Compound & Symmetry & System & Functional & Remark & γ_surf [J/m2] \\
\hline
monoclinic HfCu2SSe2(001) surface & C2/m & 6.6 Å thick & GGA-PBEsol & - & 0.43 \\
monoclinic Bi2FeF8(001) surface & C2/m & 8.8 Å thick & WC & doubtful: it includes the strain energy of another functional's geometry & 0.56 \\
hexagonal ZnTi4GeC2(11-20) surface & P-6m2 & 7.6 Å thick & HSE & doubtful: it includes the strain energy of another functional's geometry & 2.42 \\
tetragonal Zn3Rh4Sb(100) surface & I4/mmm & 8.6 Å thick & PET-OMAD-S (machine-learned potential) & - & 1.49 \\
tetragonal AuMgCa2(110) surface & P4/mmm & 7.6 Å thick & PET-OMAD-S (machine-learned potential) & - & 0.59 \\
tetragonal Pd4Nb(100) surface & I4/m & 15.6 Å thick & r²SCAN & - & 2.10 \\
K2PtCl6-type rubidium hafnium chloride(111) surface & - & 17.5 Å thick & HSE & - & 0.05 \\
tetragonal EuLi2GeS4(100) surface & I-42m & 13.0 Å thick & r²SCAN & - & 0.50 \\
tetragonal MnTiO4(100) surface & I-4m2 & 3.7 Å thick & GGA-PBEsol & - & 0.60 \\
tetragonal IrCr(101) surface & P4/mmm & 10.7 Å thick & GGA-PBEsol & doubtful & 2.82 \\
TiBiSe2 & P-6m2 & (11-20) surface, 7.0 Å film & SevenNet-l3i5 (machine-learned potential) & - & 0.58 \\
tetragonal ZrHf2C3(110) surface & I4/mmm & 9.3 Å thick & HSE & doubtful: it includes the strain energy of another functional's geometry & 1.83 \\
SrSn2Se3 & Pmc21 & (010) surface, 11.0 Å film & GGA-PBEsol & - & 0.38 \\
tetragonal NiZnYGe2(100) surface & I-4m2 & 4.0 Å thick & BEEF-vdW & doubtful: it includes the strain energy of another functional's geometry & 1.15 \\
tetragonal HgAg2GeSe4(100) surface & I-42m & 14.7 Å thick & vdW-DF-C09 & doubtful: it includes the strain energy of another functional's geometry & 0.61 \\
Cd4ZnSe5 & R3m & (11-20) surface, 6.3 Å film & HSE & - & 0.33 \\